[DFT-r2SCAN] ordered TiGe0.25Si1.75 [P-1, triclinic]: mass density = 4.42 g/cm3, formation energy ΔEcp relative to the most competing phases = 21 meV atom⁻¹, energy of cohesion = 5.13 eV atom⁻¹, D(EF) = 0.23 per eV per atom
[revTPSS] HfTaC [Pnma, orthorhombic]: mass density = 13.94 g/cm3, D(EF) = 0.50 per eV per atom
[DFT-r2SCAN] Mg15SnNb32O96 [C2, monoclinic]: mass density = 5.02 g/cm3, formation energy ΔEcp relative to the most competing phases = 10 meV atom⁻¹, energy of cohesion = 6.48 eV atom⁻¹
[DFT-PBEsol] SrMg9Pt2 [I41/amd]: mass density = 4.47 g/cm3, formation energy ΔEcp relative to the most competing phases = 39 meV atom⁻¹, D(EF) = 0.63 per eV per atom
[DFT-r2SCAN] BaV2O6 (barium metavanadate) [C222, orthorhombic]: mass density = 3.92 g/cm3, formation energy ΔEcp relative to the most competing phases = -12 meV atom⁻¹, energy of cohesion = 6.00 eV atom⁻¹
[r²SCAN+rVV10] Cu2ZnSnTe2Se2 [C2, monoclinic]: mass density = 5.92 g/cm3, formation energy ΔEcp relative to the most competing phases = 36 meV atom⁻¹, energy of cohesion = 3.32 eV atom⁻¹
[r²SCAN+rVV10] Sc2Zr3N4 [P-3m1, trigonal]: mass density = 5.93 g/cm3, formation energy ΔEcp relative to the most competing phases = 36 meV atom⁻¹, energy of cohesion = 6.98 eV atom⁻¹, D(EF) = 0.22 per eV per atom
[r²SCAN+rVV10] Y4HgSe2 [Cmcm, orthorhombic]: mass density = 6.43 g/cm3, formation energy ΔEcp relative to the most competing phases = 13 meV atom⁻¹, energy of cohesion = 4.74 eV atom⁻¹, D(EF) = 0.63 per eV per atom
[DFT-r2SCAN] Y2(SO4)3 (yttrium(III) sulfate) [R-3c, rhombohedral]: mass density = 2.66 g/cm3, formation energy ΔEcp relative to the most competing phases = -106 meV atom⁻¹, energy of cohesion = 5.33 eV atom⁻¹; vs measured: Y2(SO4)3 (phase not stated): density = 2.61 g/cm³
[DFT-r2SCAN] LiTi18Ga6C6 [Cm, monoclinic], non-spin-polarized: mass density = 5.21 g/cm3, energy of cohesion = 5.44 eV atom⁻¹, D(EF) = 0.568 per eV per atom
[DFT-PBEsol] Heusler Ni2TiIn: mass density = 8.46 g/cm3, formation energy ΔEcp relative to the most competing phases = 24 meV atom⁻¹, D(EF) = 0.91 per eV per atom
[DFT-r2SCAN] ThFeC [P42/mmc]: mass density = 9.56 g/cm3, formation energy ΔEcp relative to the most competing phases = 41 meV atom⁻¹, energy of cohesion = 6.34 eV atom⁻¹, D(EF) = 0.41 per eV per atom